amorphous SiO2 with 4.1×10¹⁴ OH/cm², reaction O-H* + O-SiI3* → (O)2SiI2* + HI (later ligand exchange; following O-H* + SiI4 → O-SiI3* + HI; the grafted Si is bonded to one O of the surface), A = 1.45 nm² per surface cell
functional: transition-state theory on rev-vdW-DF2//r2SCAN+rVV10
remark: r2SCAN+rVV10 missed its lab check on barriers; one patch of a glass that a learned potential made
log10(k/s⁻¹) at 100 °C: -5.2
log10(k/s⁻¹) at 200 °C: -1.7
log10(k/s⁻¹) at 300 °C: 0.6
log10(k/s⁻¹) at 400 °C: 2.2

NH2/NH-terminated β-Si3N4(0001) (6.0 and 6.0 nm⁻², respectively), reaction N-H* + AlMe2Cl → N-AlMe2* + HCl (first ligand exchange), in-plane supercell area of 1.50 nm²
functional: transition-state theory on HSE06-D3(BJ)//r2SCAN+rVV10
remark: r2SCAN+rVV10 missed its lab check on barriers; the products lie above the transition state; the saddle may be that of another motion
log10 of the rate constant (s⁻¹) for reaction from the adsorbed state at 100 °C: -10.0
log10 of the rate constant (s⁻¹) for reaction from the adsorbed state at 200 °C: -5.0
log10 of the rate constant (s⁻¹) for reaction from the adsorbed state at 300 °C: -1.7
log10 of the rate constant (s⁻¹) for reaction from the adsorbed state at 400 °C: 0.5